DFT results

[RPBE//rev-vdW-DF2] the reaction Al(CH3)3* → Al(CH3)2* + CH3* on Al/Co-terminated CoAl(110) precovered with 14.3 Al per nm², 0.91 nm² cell (remark: an adsorbed state may be short-lived; no saddle, as the path falls straight to the products; DFT didn't follow the whole path; the top lies below the separated reactants or products): energy at the proposed path's maximum minus that of the non-interacting adsorbed products = 0.34 eV
[rev-vdW-DF2] Cl loss from SiHCl3* to give SiHCl2* and Cl* on the Si-terminated (112) facet of tetragonal-phase MoSi2 already carrying 19.4 Mo adatoms per nm², surface cell area 1.24 nm² (remark: this method missed its lab check on clean surfaces' barriers; the surface itself rearranges; the layer rearranges into a lower form than its reference; a pose with a barely broken bond is lower; an adsorbed state may be short-lived; no saddle was found on the path; further bonds break past the saddle): energy at the proposed path's maximum minus that of the non-interacting adsorbed products = 3.72 eV
[r²SCAN+rVV10//rev-vdW-DF2] surface step SiH3Cl* → SiH3* + Cl* on the Ni termination of δ-Ni2Si(100) (cell axes b < a < c) covered beforehand with 5.7 CO per nm², surface cell area 1.05 nm² (remark: the same calculation in rev-vdW-DF2 missed its lab check on clean surfaces' barriers; the layer rearranges into a higher form than its reference, and a lower one may exist; the barrier may be too high, as the path starts above the reactants' lowest state; no saddle was found on the path): energy at the proposed path's maximum minus that of the non-interacting adsorbed products = 0.92 eV
[optB88-vdW//rev-vdW-DF2] elementary step *O3 → *O2 + *O on Ru(0001) in the presence of 1.9 adsorbed MeCp per nm², surface cell area 1.59 nm² (remark: the same calculation in rev-vdW-DF2 missed its lab check on clean surfaces' barriers; an adsorbed state may be short-lived; no saddle, as the path falls straight to the products; a reactant or product has no intact minimum): energy at the proposed path's maximum minus that of the non-interacting adsorbed products = 2.78 eV